Zr on In's site next to a vacancy of In in bixbyite In2O3 (Ia-3) (charge -1, spin 1/2, on the In site with 6 O at a mean 2.18 Å and the In site with 6 O at a mean 2.19 Å, about C1 symmetry, nucleus: In with 6 O at 2.12 to 2.22 Å, 2.16 Å from the atom with the most spin) was studied in r²SCAN on HSE06 geometries (remark: this charge is never the stable one; the isotropic part lacks core polarization), where its indium-115 isotropic HFC constant equals -127 MHz and its b(¹¹⁵In) (A∥ = a + 2b) equals -2.20 MHz.